First-principles data

- cubic PdNiIn2 in Fm-3m: r2SCAN meta-GGA DOS within ~0.2 eV of E_F 0.377 states/eV per atom, mean Fermi speed 9.269 10⁵ m/s